{"formula": "surface reaction IrCl(CO)3* → Ir(CO)3* + Cl* over IrSi(011), Si-terminated, axes b < a < c, with a preadsorbed Ir density of 19.1 per nm²", "case": "in-plane cell area 1.57 nm²", "xc": "r2SCAN+rVV10//rev-vdW-DF2", "remark": "the same calculation in rev-vdW-DF2 missed its lab check on clean surfaces' barriers; the top lies below the separated reactants or products", "energy of the activated complex relative to the reactant in the gas phase [eV]": -3.91}
{"formula": "amorphous Ga-Zn oxide (Ga:Zn = 2:1)", "case": "Ga atom (neighbours O at 1.83, 1.84, 1.91, 1.92 and 2.32 Å; nearest metal Zn at 3.08 Å; 4.8 Å from the defect) at an O vacancy holding one H (charge 0; as H on metal; the missing O was bonded to 2 Ga and 2 Zn; nearest metals Zn at 1.9 Å, Ga at 2.0 Å, Zn at 2.4 Å, Ga at 2.4 Å and Zn at 3.4 Å)", "xc": "r2SCAN", "remark": "not checked against measurements; a learned potential made the glass; it may ionize in a larger cell; this method's Ga and In couplings were 30 to 70% too small in two measured radicals; the isotropic part lacks core polarization; this form is never the stable one in HSE06", "isotropic hyperfine coupling a_iso of gallium-69 [MHz]": 136, "smallest-magnitude ⁶⁹Ga A-tensor principal value [MHz]": 132, "⁶⁹Ga hyperfine principal value (intermediate in magnitude) [MHz]": 133, "principal value of A(⁶⁹Ga) with the largest magnitude [MHz]": 142}